First-principles data

When ZnTiAs2O6 (space group Pm) is calculated with r2SCAN shifted to the HSE06 gap, the refractive index at 39° from [001] at a wavelength of 589 nm is 1.97, the refractive index at 589 nm in a direction 43° from the a axis is 2.14 and the b-axis refractive index at 589 nm is 2.17.